Q: What does r2SCAN meta-GGA give for cubic magnesium titanium nitride (MgTi3N) (Pm-3m)?
A: The Hill-averaged Poisson ratio is 0.266, the longitudinal sound velocity vl (polycrystalline) is 7.925 km/s, the polycrystalline transverse sound velocity is 4.477 km/s and the Debye temperature from elastic constants is 606.0 K.

Q: What does HSE06+D3 give for SiF4 (I-43m)?
A: The Hill-averaged Poisson ratio is 0.306.

Q: What does DFT (PBEsol) give for Fe3As (Pm-3n)?
A: The Hill-averaged Poisson ratio is 0.305, the longitudinal sound velocity vl (polycrystalline) is 5.956 km/s, the polycrystalline transverse sound velocity is 3.156 km/s and the Debye temperature from elastic constants is 463.5 K.

Q: What does r2SCAN meta-GGA give for orthorhombic Co-Ir-Ag-Cu compound CoIrAgCu (Pmm2)?
A: The Hill-averaged Poisson ratio is 0.368, the longitudinal sound velocity vl (polycrystalline) is 4.425 km/s, the polycrystalline transverse sound velocity is 2.024 km/s and the Debye temperature from elastic constants is 283.2 K.

Q: What does DFT (PBEsol) give for cubic thallium ytterbium bromide (TlYbBr3) (Pm-3m)?
A: The Hill-averaged Poisson ratio is 0.310.

Q: What does DFT-LDA give for cubic Mo-Mg compound MoMg6 (Fm-3m)?
A: The Hill-averaged Poisson ratio is 0.306, the longitudinal sound velocity vl (polycrystalline) is 5.786 km/s, the polycrystalline transverse sound velocity is 3.058 km/s and the Debye temperature from elastic constants is 367.8 K.

Experimentally, unstrained LuIn3 (Pm-3m) has a Debye temperature of 151 K (single crystal, Grüneisen-Bloch fit to resistivity).
Task: estimate the DFT (PBEsol) result for cubic Lu-In compound LuIn3 (Pm-3m) (fixed NpIn3 cell).
Answer: Hill-averaged Poisson ratio 0.293, longitudinal sound velocity vl (polycrystalline) 3.183 km/s, polycrystalline transverse sound velocity 1.721 km/s and Debye temperature from elastic constants 199.3 K